- amorphous In-Ga oxide (In:Ga = 2:1), O atom (neighbours Ga at 1.97 Å (which has 4 O), In at 2.17 Å (5 O), In at 2.22 Å (6 O), In at 2.24 Å (5 O); 2.65 Å from the defect) at an O vacancy (charge 0; the missing O was bonded to 4 In; nearest metals In at 1.8 Å, In at 1.9 Å, In at 2.4 Å, In at 2.5 Å and Ga at 3.5 Å), 1 eV broadening, energy scale calibrated to ZnO's measured peak: r2SCAN with a full core hole (remark: such values missed their lab check; a learned potential made the glass) O K-edge onset energy (σ = 0.25 Mb) 532.07 eV, intensity-weighted mean energy of the O K-edge absorption (528–548 eV) 538.35 eV, location of the 1st of 3 maxima in the O K-edge absorption cross-section 533.5 eV, energy position of oxygen K-edge XANES peak 2 of 3 536.4 eV, position of the 3rd of 3 oxygen K-edge X-ray absorption peaks 538.9 eV
- product complex (PC) for the ligand exchange HfH(CH3O)3(g) + AlH3(g) → HfH2(CH3O)2(g) + AlH2(CH3O)(g), total electron spin 0: PBE0-D3(BJ)//ωB97X-D3(BJ) (remark: not checked against measurements) H − H(separated reactants) at 298 K -145.0 kJ mol⁻¹
- α-cristobalite SiO2(101) with 4.9 Q³ silanols/nm², C atom (in a molecule with no bond to the surface; bonded to 3 H and N) of intact adsorbed MeNH2, at a coverage of 0.61/nm²: PBEsol ΔSCF on r2SCAN+rVV10 geometries (remark: not checked against measurements) core-level C 1s binding-energy shift (relative to C bonded to 3 H and N in gaseous MeNH2) -0.09 eV
- decomposition of surface-bound CH2CH(CH2)O to surface-bound CH2CHCH2 and oxygen adatom on Ir(100): harmonic transition-state theory on optB88-vdW//rev-vdW-DF2 (remark: the same calculation in rev-vdW-DF2 missed its lab check on barriers) log10 of the forward rate coefficient in s⁻¹ at 200 °C 8.0, log10 of the forward rate coefficient in s⁻¹ at 300 °C 9.0, log10 of the forward rate coefficient in s⁻¹ at 400 °C 9.8, common logarithm of the rate constant of the back reaction in s⁻¹ per site, at 300 °C and unit coverages 5.4